compound, symmetry, functional, result
InGaP₂, #8, PBE, average nearest-neighbor distance around Ga (CN = 4) 2.407 angstrom
InGa₅N₆, #8, PBE, average nearest-neighbor distance around Ga (CN = 4) 1.984 angstrom
β-AlGaO₃, -, PBE, average nearest-neighbor distance around Ga (CN = 4) 1.864 angstrom
Al₃Ga₃P₂As₃Sb, #8, r2SCAN, average nearest-neighbor distance around Ga (CN = 4) 2.461 angstrom; average nearest-neighbor distance around Al (CN = 4) 2.463 angstrom
Cs₄GaB₃Se₁₂, #1, PBE, average nearest-neighbor distance around Ga (CN = 4) 2.437 angstrom
Ga₂Al₂SiO₈, #12, PBE, average nearest-neighbor distance around Ga (CN = 4) 1.855 angstrom
InGa₂N₃, #8, PBE, average nearest-neighbor distance around Ga (CN = 4) 1.988 angstrom
In₈AlGaAs₁₀, #6, PBEsol, average nearest-neighbor distance around Ga (CN = 4) 2.530 angstrom; average nearest-neighbor distance around Al (CN = 4) 2.527 angstrom
InGa2AlO6, Cm, PBEsol, average nearest-neighbor distance around Ga (CN = 4) 1.921 angstrom; average nearest-neighbor distance around In (CN = 4) 2.128 angstrom
Ga₃AlP₂As₂, #6, PBE, average nearest-neighbor distance around Ga (CN = 4) 2.434 angstrom
AlGa3O6, Cm, PBEsol, average nearest-neighbor distance around Ga (CN = 4) 1.884 angstrom
In₃AlGa₂Se₆, #8, PBE+D3(BJ), average nearest-neighbor distance around Ga (CN = 4) 2.571 angstrom; average nearest-neighbor distance around Al (CN = 4) 2.529 angstrom
Al₂GaNb₃N₈, #6, PBE, average nearest-neighbor distance around Ga (CN = 4) 1.970 angstrom; average nearest-neighbor distance around Al (CN = 4) 1.902 angstrom
In2Sc3GaN6, Cm, PBEsol, average nearest-neighbor distance around Ga (CN = 4) 2.002 angstrom; average nearest-neighbor distance around Sc (CN = 4) 2.096 angstrom
Al₂Ga₂SbAs₃, #35, r2SCAN, average nearest-neighbor distance around Ga (CN = 4) 2.513 angstrom
InGa₃P₄, #8, PBE, average nearest-neighbor distance around Ga (CN = 4) 2.406 angstrom